crystal  symmetry  method  formation energy [eV/atom]
Sc2Ir5P2 (scandium iridium phosphide)  P4/mmm, no. 123  r2SCAN meta-GGA  -1.0
ScTiIrO6 (scandium titanium iridium oxide)  P-31c, no. 163  r2SCAN meta-GGA  -2.4
Y2Ni2Si2C  C2/m, no. 12  r2SCAN meta-GGA  -0.7
WMo4Al intermetallic  C2/m, no. 12  r2SCAN meta-GGA  -0.1
Ag2PaBr8 (silver protactinium bromide)  C2/m, no. 12  r2SCAN+rVV10  -1.0
Ca3CuGa3Sn2  P-62m  r2SCAN meta-GGA  -0.5
Rb2TcBr5F  I4mm  r2SCAN+rVV10  -1.5
Pt7Sn3 intermetallic  C2/m, no. 12  r2SCAN meta-GGA  -0.4
BaPdCuSn2 intermetallic  I-4m2, no. 119  r2SCAN meta-GGA  -0.5
CePrN2 (cerium praseodymium nitride)  R-3m, no. 166  r2SCAN meta-GGA  -1.6
KGeAs  P6_3mc, no. 186  r2SCAN+rVV10  -0.4
Hf4Nb2C3P3  C2/c, no. 15  r2SCAN meta-GGA  -1.1
ScNi6Ga6  Immm  r2SCAN meta-GGA  -0.5
Nb3SeI6Cl  P3m1, no. 156  r2SCAN+rVV10  -0.8
Mo  Pm-3n  r2SCAN meta-GGA  0.1
SrCuScTe2S  Cmcm, no. 63  r2SCAN meta-GGA  -1.5
Cs2NaUBr6 (cesium sodium uranium bromide)  Fm-3m, no. 225  r2SCAN+U  -1.9
Hf3Pd2Al4 intermetallic  C2/m, no. 12  r2SCAN meta-GGA  -0.6
C12H18N4  P2_1/c, no. 14  r2SCAN+rVV10  0.0
ScMgPd4In2  R-3m  r2SCAN meta-GGA  -0.8
Ca5Pt2Ga  I4/mcm  r2SCAN meta-GGA  -0.8
Sc2TiAl3 intermetallic  Imma, no. 74  r2SCAN meta-GGA  -0.4
Ti2VIn intermetallic  P4/mmm, no. 123  r2SCAN meta-GGA  -0.2
BaCoGe3 (barium cobalt germanide)  I4mm, no. 107  r2SCAN meta-GGA  -0.3